When SiH3CH3(ad) → SiH2CH3(ad) + H(ad) on Ni/Si-terminated NiSi(111) precovered with 2.6 × 10¹⁴ Si atoms/cm² (1.16 nm² cell) is calculated with optB88-vdW//rev-vdW-DF2 (remark: the same calculation in rev-vdW-DF2 missed its lab check on clean surfaces' barriers), the Ea from the adsorbed reactant is 0.39 eV, the reverse Ea relative to isolated adsorbed products is 1.11 eV, the Ea,app (from the gas-phase reactant) is 0.00 eV and the coverage-induced shift of the transition-state energy from its clean-surface value, both relative to the gas phase is 0.14 eV.

We ran optB88-vdW//rev-vdW-DF2 on AlH2F* → AlHF* + H* on Al/Ru-terminated RuAl(110) (remark: the same calculation in rev-vdW-DF2 missed its lab check; the top lies below the separated reactants or products) and found that its Ea from the adsorbed reactant is 0.04 eV and its Ea,app (from the gas-phase reactant) is -3.55 eV.

When the reaction Rh(CH2CHCHCH2)(Cp)* → Rh(Cp)* + CH2CHCHCH2* on Rh(211) precovered with 7.9 O per nm² (1.78 nm² cell) is calculated with r²SCAN+rVV10//rev-vdW-DF2 (remark: the same calculation in rev-vdW-DF2 missed its lab check on clean surfaces' barriers; the surface itself rearranges; the layer rearranges into a higher form than its reference, and a lower one may exist; only an estimate, as no saddle converged; the slab's lower magnetic state isn't used), the Ea from the adsorbed reactant is 0.35 eV and the Ea,app (from the gas-phase reactant) is -1.98 eV.

When Al(acac)(CH3)2* → Al(CH3)2* + acac* on Mo(321) (acac: acetylacetonate) is calculated with optB88-vdW//rev-vdW-DF2 (remark: the same calculation in rev-vdW-DF2 missed its lab check; the top lies below the separated reactants or products), the Ea from the adsorbed reactant is 0.07 eV and the Ea,app (from the gas-phase reactant) is -3.39 eV.

We ran r²SCAN+rVV10//rev-vdW-DF2 on the elementary step CH3CH2OH* → CH3CH2O* + H* on C2H5-covered Ru(0001) with 4.9 preadsorbed C2H5 per nm² (1.02 nm² cell) (remark: the same calculation in rev-vdW-DF2 missed its lab check on clean surfaces' barriers; the layer has a lower arrangement that the search missed; the layer rearranges into a lower form than its reference; the search may have missed a lower arrangement of the layer) and found that its Ea from the adsorbed reactant is 0.50 eV, its reverse Ea relative to isolated adsorbed products is 1.04 eV and its coverage-induced shift of the transition-state energy from its clean-surface value, both relative to the gas phase is -0.06 eV.

When the reaction TiI4* → TiI3* + I* on Al-terminated Al3Ti(110) precovered with 17.9 Ti per nm² (1.4 nm² cell) is calculated with optB88-vdW//rev-vdW-DF2 (remark: the same calculation in rev-vdW-DF2 missed its lab check on clean surfaces' barriers; the program warned about an electronic state; it may split as it lands), the Ea from the adsorbed reactant is 0.02 eV.

When the splitting of surface-bound SiICH3 into surface-bound SiCH3 and one iodine adatom on the molybdenum/silicon-terminated (110) face of tetragonal MoSi2 is calculated with optB88-vdW//rev-vdW-DF2 (remark: the same calculation in rev-vdW-DF2 missed its lab check; the saddle has no imaginary mode on a rigid slab), the Ea from the adsorbed reactant is 0.01 eV.

When the reaction CHC* → C2* + H* on Al-terminated D023-ZrAl3(110) is calculated with optB88-vdW//rev-vdW-DF2 (remark: the same calculation in rev-vdW-DF2 missed its lab check), the Ea from the adsorbed reactant is 0.86 eV.

When the reaction SiH3CH3* → CH3* + SiH3* on Si-terminated CoSi2(111) precovered with 5.4 CH3 per nm² (1.12 nm² cell) is calculated with RPBE//rev-vdW-DF2 (remark: the surface itself rearranges; the reactant is unbound in this method, so this means little), the Ea from the adsorbed reactant is 2.22 eV.

When the elementary step SiH3N(CH3)2(ads) → N(CH3)2(ads) + SiH3(ads) on MnP-structured RhSi(011) (cell axes b < a < c) terminated by Si, at Si precoverage of 12.6 nm⁻² (1.58 nm² cell) is calculated with RPBE//rev-vdW-DF2 (remark: the surface itself rearranges; the search may have missed a lower arrangement of the layer; DFT didn't follow the whole path; the reactant is unbound in this method, so this means little), the Ea from the adsorbed reactant is 0.45 eV.

We ran rev-vdW-DF2 on the reaction cyclo[CCCHCHCH]* → CCHCHCHC* on Al/Cu-terminated θ-CuAl2(101) (remark: this method missed its lab check) and found that its Ea from the adsorbed reactant is 1.55 eV.

We ran optB88-vdW//rev-vdW-DF2 on HCl* → Cl* + H* on Si-terminated NiSi2(111) with 5.2 Cl/nm² preadsorbed (1.15 nm² cell) (remark: the same calculation in rev-vdW-DF2 missed its lab check on clean surfaces' barriers) and found that its Ea from the adsorbed reactant is 0.46 eV, its reverse Ea relative to isolated adsorbed products is 1.38 eV and its coverage-induced shift of the transition-state energy from its clean-surface value, both relative to the gas phase is 0.04 eV.

When the reaction SiH4* → SiH3* + H* on Si/Ti-terminated Ti5Si3(0001) is calculated with rev-vdW-DF2 (remark: this method missed its lab check; the program warned about an electronic state; it probably has a faster way to split), the Ea from the adsorbed reactant is 0.42 eV and the Ea,app (from the gas-phase reactant) is -1.98 eV.

We ran RPBE//rev-vdW-DF2 on the reaction Al(N(CH3)2)2(acac)* → Al(N(CH3)2)(acac)* + N(CH3)2* on Al-terminated NiAl(100) (acac: acetylacetonate) and found that its Ea from the adsorbed reactant is 0.50 eV and its Ea,app (from the gas-phase reactant) is -1.09 eV.

When Al(C2H5)Cl2* → Al(C2H5)Cl* + Cl* on Al/Cu-terminated η2-CuAl(001) (axes b < c < a) is calculated with r²SCAN+rVV10//rev-vdW-DF2 (remark: the same calculation in rev-vdW-DF2 missed its lab check), the Ea from the adsorbed reactant is 0.74 eV and the Ea,app (from the gas-phase reactant) is -1.58 eV.

We ran rev-vdW-DF2 on the reaction H2* → 2 H* on Al-terminated Al3Ta(110) precovered with 3.6 N(CH3)2 per nm² (1.4 nm² cell) (remark: this method missed its lab check on clean surfaces' barriers; the saddle is mainly another motion than the bond's breaking) and found that its Ea from the adsorbed reactant is 0.90 eV, its reverse Ea relative to isolated adsorbed products is 1.47 eV and its Ea,app (from the gas-phase reactant) is 0.83 eV.